## thermal-mode ALD of WSi$_{2}$, step 1 W(CO)$_{6}$, step 2 SiCl$_{4}$, step 3 H$_{2}$, on the Si-terminated tetragonal WSi$_{2}$(112) growth surface, doses: 10 Pa for 2 s then 100 Pa for 10 s then 100 Pa for 10 s, with 5 s purges
a mean-field microkinetic model on rev-vdW-DF2 (worse than guessing on published processes) results
remark: this model missed its lab check; growth from the precursor alone may be false; the model has no sink for the precursor's carbon, so any that stays limits growth; unlimited, CVD-like growth from an endless supply of gas, off the film's composition, with solid WC favoured
net number of Si atoms deposited per unit area per cycle at 300 °C: 0.00 atoms/nm²
net number of W atoms deposited per unit area per cycle at 300 °C: 3.4 atoms/nm²

## thermal ALD recipe for TaSi$_{2}$ on silicon-terminated TaSi$_{2}$(10$\bar{1}$2) with the dosing order Ta(N(CH$_{3}$)$_{2}$)5–SiHCl$_{3}$–H$_{2}$, doses: 10 Pa for 2 s then 100 Pa for 10 s then 100 Pa for 10 s, with 5 s purges
a mean-field microkinetic model on RPBE//rev-vdW-DF2 (worse than guessing on published processes) results
remark: this model missed its lab check; the model has no sink for the precursor's carbon, so any that stays limits growth; saturation is unsure, as dense layers rebuild the surface; no growth of TaSi2; that may be false, as this functional puts deposition too far uphill; not yet steady
net number of Si atoms deposited per unit area per cycle at 400 °C: -0.0060 atoms/nm²
net number of Ta atoms deposited per unit area per cycle at 400 °C: 0.00 atoms/nm²

## thermal ALD of TiSi2 on Si-terminated C54-TiSi2(111) from Ti(CH3)2Cp2, then SiH4, then H2, doses: 10 Pa for 2 s then 100 Pa for 10 s then 100 Pa for 10 s, with 5 s purges
a mean-field microkinetic model on rev-vdW-DF2 (worse than guessing on published processes) results
remark: this model missed its lab check; the model has no sink for the precursor's carbon, so any that stays limits growth; saturation is unsure, as dense layers rebuild the surface; no growth of TiSi2, with solid SiC favoured; that may be false, as this functional puts deposition too far uphill; not yet steady
net number of Si atoms deposited per unit area per cycle at 400 °C: 0.029 atoms/nm²
net number of Ti atoms deposited per unit area per cycle at 400 °C: 0.014 atoms/nm²